Calculated properties

Compound  System  Theory  Remark  Result
wurtzite AlN with B on 4.17% of the cation sites and La on 4.17% of the cation sites  stress-free, one quasi-random Al44B2La2N48 cell, single domain  r2SCAN  not checked against measurements  elastic constant C11 368 GPa; elastic constant C12 137 GPa; elastic constant C13 109 GPa; elastic constant C33 365 GPa; elastic constant C44 109 GPa
hydrolytic Si–N scission by liquid H2O in a Si(NH2)2F-NHSiH3 cluster representing silicon nitride  1 further explicit water, in pure water, associative path  LC-ωPBE-D3(BJ)/SMD//B3LYP-D4  this method missed its lab check; the change with temperature is unreliable; ωB97M-V's Si-N barriers are far below those from measured etch rates  log10 of the Eyring rate per bond in s⁻¹ (80 °C, in pure water) 1.3; log10 of the Eyring rate per bond in s⁻¹ (160 °C, in pure water) 1.9